| compound | symmetry | system | theory | remark | result |
|---|---|---|---|---|---|
| Sr<sub>2</sub>LaTaO<sub>6</sub> | #12 | -1% biaxial strain in the (001) plane | DFT-PBEsol | - | volume 14.8 Å^3/atom |
| InGa5Te3Se3 | Cm | - | r²SCAN+D3(BJ) | - | volume 28.6 Å^3/atom |
| AlSbSe2Te | P3m1 | - | vdW-DF3-opt2 | - | density of electronic states g(E) within roughly 0.2 eV on either side of the Fermi level 0.040 states/eV per atom |
| TaNbMo14 | Cmmm | - | DFT (LDA) | - | computed band gap 0.00 eV |
| WCu | Pmma | - | BLYP | - | formation energy from the elements 0.33 eV/atom |
| elpasolite Cs<sub>2</sub>KTbCl<sub>6</sub> | - | - | DFT-r2SCAN | - | magnetization M 0.60 μB per atom |
| A15 Cr3Pt | Pm-3n | - | DFT-PBEsol | - | formation energy from the elements -0.03 eV/atom |
| Ca<sub>2</sub>FeCuO<sub>4</sub> | #65 | - | DFT-PBEsol | - | computed band gap 0.00 eV |
| Mg<sub>3</sub>ZnGa<sub>2</sub>P<sub>2</sub>N<sub>8</sub> | #1 | - | DFT-r2SCAN | - | electron band mass 0.32 m0 |
| Ag<sub>2</sub>InSeS<sub>2</sub> | #9 | - | vdW-DF-cx | - | density of electronic states g(E) within roughly 0.4 eV on either side of the Fermi level 0.488 states/eV per atom |
| HgMnTe<sub>2</sub> | #156 | - | PET-OMat-S (machine-learned potential) | not the ground state | bulk modulus K 35 GPa |
| Sc<sub>7</sub>Ni<sub>2</sub>Te<sub>2</sub> | #44 | - | DFT-HSE06 | - | volume 21.5 Å^3/atom |